Simulation summary

crystal; symmetry; case; theory; remark; result
HfB2; P6/mmm; dissolved Bi, rich limits set by the pure elements or spontaneous vacancies, ignoring other compounds; PBEsol on r2SCAN geometries; "the same calculation in r2SCAN missed its lab check; may not be converged with the cell's size; this route is in doubt"; "equilibrium Ea for Hf-vacancy-assisted diffusion from the ground-state site, Hf-rich 10.61 eV; equilibrium Ea for Hf-vacancy-assisted diffusion from the ground-state site, B-rich 7.38 eV"
A-lanthanum(III) oxide; -; Cr at the La position, net magnetization 2 μB (q = +1), 3 μB (q = 0); HISS; -; "ΔQ in the one-dimensional configuration coordinate diagram (+1/0) 2.85 amu^½ Å; peak atomic displacement for the +1/0 charge-state pair 0.24 Å"
a-InGaZnO (In:Ga:Zn = 3:1:1); -; "O atom (bonded to 3 In and 1 Zn; 2.99 Å from the defect) at interstitial H (charge -1; as a hydroxyl; nearest metals Zn at 2.4 Å, Zn at 2.7 Å, In at 2.7 Å, In at 2.9 Å and In at 2.9 Å)"; r2SCAN; "such values missed their lab check; a learned potential made the glass; metals trap two of the electrons, and in HSE06 such forms are almost never as stable as charge +1; includes a lasting rearrangement of the glass"; "¹⁷O C_Q 2.39 MHz; electric-field-gradient (EFG) asymmetry η 0.85"
O(2×1)/W(110) with threefold-hollow adsorption at θ_O = 0.5; -; "surface O atom (bonded to 3 W, and to Mo of the adsorbate; 0.1 Å above the adsorbate-free surface's top heavy atom) beside reacted Mo(CO)6 (split into C5MoO5 (on O) and CO (on W)), adsorbed at an areal density of 0.88/nm²"; PBEsol ΔSCF on r2SCAN+rVV10 geometries; "its lab check passed, but had no case like this; other products may be lower"; EB(O 1s) (EF = 0, calibrated to one experimental line) 531.32 eV
m-zirconium oxide; -; Ir at the Zr position, spin-1/2 center with charge 0 and roughly C1 symmetry; r2SCAN on HSE06 geometries; -; "integrated spin density summed over all Ir sites 0.71 electrons; integrated spin density summed over all O sites 0.27 electrons; integrated spin density summed over all Zr sites 0.02 electrons"
reaction Ti(N(CH3)2)2Cl2* → Ti(N(CH3)2)2Cl* + Cl* on Al-terminated Al3Ti(110) precovered with 2.9 CH3CH(CH2)CH3 per nm²; -; slab cell with a surface area of 1.4 nm²; rev-vdW-DF2; "this method missed its lab check on clean surfaces' barriers; the barrier may be too high, as the path starts above the reactants' lowest state; the layer rearranges into a higher form than its reference, and a lower one may exist; the search may have missed a lower arrangement of the layer"; "TS energy vs. gas-phase reactant -0.38 eV; ΔΔE_TS (covered − clean, each vs. gas phase) 1.26 eV"
the reaction IrCl(CO)3* → Ir(CO)3* + Cl* on Si-terminated IrSi(011) (axes b < a < c) precovered with 10.2 H per nm²; -; 1.57 nm² cell; rev-vdW-DF2; "this method missed its lab check on clean surfaces' barriers; the layer rearranges into a higher form than its reference, and a lower one may exist; any barrier to entering the layer is left out"; TS energy vs. gas-phase reactant -1.67 eV
CH2CH2I adsorbed on Mo(110) precovered with 10.7 CO per nm²; -; 1.12 nm² cell; rev-vdW-DF2; -; "d_min(C–Mo), adsorbate C to surface Mo 2.28 Å; d_min(I–Mo), adsorbate I to surface Mo 2.78 Å; max. C-H bond length (adsorbate) 1.11 Å; C–C bond distance in the adsorbate 1.50 Å; C–I bond distance in the adsorbate 2.23 Å"
Se vacancy near the h-BN/monolayer WSe2 interface; -; in monolayer WSe2, 1.6 Å from interface 2, coordinated by 3 W; HSE06+D3(BJ); "one site in one model; one charge is only metastable; includes a wider rearrangement of the stack; not converged with the cell's size; this method missed its lab check; includes rebonding"; ΔQ = (Σ mi ΔR_i²)^½ between charge states -1 and -2 28.5 amu^½ Å
extra titanium atom in porous organosilicate glass (SiCOH) with a 2:3 methyl-to-Si ratio; -; midgap Fermi level; HSE06 on r2SCAN geometries; "not checked against measurements; the glass is a bond-switching model; a higher charge may be more stable"; most stable charge state 1 e
N2 adsorbed on the Al-terminated NiAl(100) surface; -; -; optB88-vdW//rev-vdW-DF2; the same calculation in rev-vdW-DF2 missed its lab check; "adsorption energy, with more negative values meaning stronger binding -1.08 eV; ΔE_form (ref. NH3(g) and H2(g)) 0.47 eV"
the reaction HCOOH* → COOH* + H* on Ir(211) precovered with 1.6 (MeCp) per nm²; -; 1.82 nm² cell; rev-vdW-DF2; this method missed its lab check on clean surfaces' barriers; "ETS − EIS, with the adsorbed reactant as initial state 0.14 eV; reverse activation energy relative to the separately adsorbed products 1.18 eV"
SiH2Cl2 on GaN(0001) with a 3/4-monolayer H termination on surface Ga (25% of top Ga uncapped); -; non-dissociative adsorption, θ = 0.95 nm⁻²; rev-vdW-DF2//r2SCAN+rVV10; "not checked against measurements; the slab has an unscreened polarization field; at best metastable, as a reacted form is lower in r2SCAN+rVV10; a bond of the surface opens"; Ead (negative values indicate attraction to the surface) -0.63 eV
gas-phase ligand exchange between NbF5 and Ga(CH3)3 to form Nb(CH3)F4 and Ga(CH3)2F; -; -; PW6B95-D3(BJ)//ωB97X-D3(BJ); not checked against measurements; ΔH_rxn at 298 K 23.1 kJ/mol
transition state of the gas-phase protolysis Sc(acac)3 + HCl → Sc(acac)2Cl + Hacac; -; "singlet path; Hacac: acetylacetone (enol), acac: acetylacetonate"; ωB97X-D3(BJ); -; "d(H–O) of the forming bond 1.16 Å; Mayer bond order of the incipient H···O bond 0.47"
CdF2(111); -; reaction Cd(acac)* + F* + Sn(acac)2(g) → Cd(acac)2* + SnF(acac)(g) at a top Cd atom (originally bonded to 7 F), 1.50 nm² cell; HSE06-D3(BJ)//r2SCAN+rVV10; not checked against measurements; reaction energy of the ligand uptake step -0.17 eV